DFT results

HSE06 gives a Sc-for-In substitution in InAlP₂ in P-4m2 (using elemental reference phases for the atomic chemical potentials) (remark: a hybrid suits this metal reservoir poorly; not checked against measurements) a formation energy with Fermi level in mid gap of -1.35 eV, a most stable charge with Fermi level in mid gap of 0.00 e and a formation energy with Fermi level at valence band top (charge 0) of -1.35 eV.

r2SCAN on HSE06 geometries gives a W-for-Hf substitution in HfZrO₄ in Pc (polar orthorhombic phase, Hf and Zr in alternate (001) planes, charge -1, spin 3/2, about C1 symmetry, nucleus: O with 2 Zr at 2.01 to 2.14 Å and 1 W at 2.06 Å, 2.06 Å from the atom with the most spin) (remark: in a test radical the isotropic part was over 25% off the all-electron value) an isotropic ¹⁷O hyperfine coupling a of -4.88 MHz and an axial ¹⁷O hyperfine coupling b (A∥ = a + 2b) of 1.82 MHz.

r2SCAN+rVV10//rev-vdW-DF2 gives CH₃OH on Cp-precovered Ru(10-15) (1.8 Cp/nm²) (A = 1.69 nm²) (remark: the same calculation in rev-vdW-DF2 missed its lab check on clean surfaces) an adsorption energy (negative if bound) of -0.93 eV.

harmonic transition-state theory on RPBE//rev-vdW-DF2 predicts that the reaction Ta(NH2)Cp2* + H* → Ta(NH2)(Cp)* + CpH* on N-terminated ε-TaN(10-11) (remark: only an estimate, as no saddle converged) has a log10 of the forward rate constant in s⁻¹ (200 °C, per site at unit coverages) of -4.2, a log10 of the forward rate constant in s⁻¹ (300 °C, per site at unit coverages) of -1.2, a log10 of the forward rate constant in s⁻¹ (400 °C, per site at unit coverages) of 0.9 and a log10 of the backward rate constant in s⁻¹ (300 °C, per site at unit coverages) of -2.7.

r2SCAN on r2SCAN+rVV10 geometries predicts that the reaction P=O + H2 → P(H)-OH of one molecule with one P=O bond in PSG with a cation fraction P/(P + Si) of 1/9 (model Si₃₂P₄O₇₄) (for one 1.45 Å P=O bond chosen for a low-energy transition state, attacked P bonded to 4 O, double-bonded O to 1 P) (remark: not checked against measurements; the glass is a bond-switching model) has an energy of the molecule beside the bond before it reacts (relative to the free gas and the empty glass) of 0.25 eV.

r2SCAN+rVV10 gives a Cl atom (bonded to 3 Rh of the surface; one of 2 alike) of reacted MoOCl4 (split into Cl2MoO (on Rh) and 2 × Cl (on Rh)) on adsorbate-free Rh (111) facet (adsorbed at an areal density of 1.01/nm²) (remark: other products may be lower) a shortest bond length Cl-Rh (to the surface) of 2.39 Å, a longest bond length Cl-Rh (to the surface) of 2.47 Å and a height above the adsorbate-free surface's top heavy atom of 1.9 Å.

r2SCAN gives polar orthorhombic (Pca21) ZrO2 with Sn on 6.25% of the cation sites ((111) film at +2% biaxial strain, one quasi-random Zr30Sn2O64 cell, single domain, axis 1 the long one and 3 along the polarization as counted from fluorite) (remark: not checked against measurements) a piezoelectric constant e33 of -2.01 C/m², a piezoelectric constant e31 of -3.65 C/m², a piezoelectric constant e32 of -2.45 C/m², a piezoelectric constant e15 of -0.55 C/m² and a piezoelectric constant e24 of 0.65 C/m².

LAK on r2SCAN geometries predicts that substitutionally Ce-doped MgZnO₂ (Pmc21, 6.25% of Mg sites, 1.3×10²¹ cm⁻³) (ordered alloy, periodic dopants in charge state q = 0, undoped lattice parameters from r2SCAN, w/o SOC) (remark: not checked against measurements) has a Fermi level above the conduction band edge (undoped host with as many electrons in jellium) of 1.086 eV.